First-principles data

[PBEsol] La2CCl [R-3m]: ratio of the highest to the lowest resistivity by direction = 4.23, phonon-limited resistivity at 300 K along the best direction = 26.70 μΩ cm, resistivity at 300 K of a square wire 8 nm wide = 42.1 μΩ cm, Drude lifetime of the electrons at 300 K = 10.4 fs, plasma energy in PBEsol = 3.63 eV, phonon-limited resistivity at 77 K by Ziman's formula = 5.26 μΩ cm